Simulation summary

At the PW91 level, a (001)-oriented film of CuAuSn (about 13 Å thick ({001} on the underlying tetragonal axes), with Pb for the outermost Sn) (remark: doubtful) shows an E_vac − EF of 4.1 eV.
Experimentally, bulk V2O5 (Pmmn) has a band gap of 2.23 eV. At the PBE+U level, a (0 1 0) slab of α-divanadium pentoxide (space group Pmmn) (17.5 Å film) shows a theoretical electronic band gap of 1.5 eV.
At the PBE+D3(BJ) level, Cu(Mg) in H4MgZnO4 (space group C2/m) (1 in 4) shows an energy of substitution of 5.4 eV.
According to RPBE, Mg3Al2O6 (space group R3m) has a theoretical largest energy gap near the Fermi level of 3.792 eV and a theoretical HOMO-LUMO gap of 3.792 eV.
According to vdW-DF-cx, a (1 0 0) slab of ZrPtGe2 (space group Pmn21) (8.2 Å film) (remark: doubtful: it includes the strain energy of another functional's geometry) has a specific surface energy of 1.5 J m⁻².
At the SevenNet-0 (machine-learned potential) level, Va(La)^{0} (7-fold site) in orthorhombic lanthanum dititanate (space group Cmc21) (44-atom cell, from the pure elements) shows a formation enthalpy of 11.9 eV.
According to DFT (r2SCAN), Ir(i)^{0} in pyrochlore Ir2Pb2O7 (44-atom cell, from the pure elements) (remark: doubtful: it includes the strain energy of another functional's geometry) has a formation enthalpy of 5.8 eV.
At the PBE+D3(BJ) level, As4S3Se3 (space group Cm) shows a mean layer spacing of 6.494 angstrom.